{"compound": "La8AgSn2", "space_group": "C2/m, #12", "system": "(010) slab, 8.0 Å thick film", "method": "r2SCAN+rVV10", "surface energy [J/m²]": 0.9}
{"compound": "NbNi2Al", "space_group": "P4/mmm, #123", "system": "(110) slab, 17.6 Å thick film", "method": "r2SCAN+rVV10", "work function [eV]": 4.5}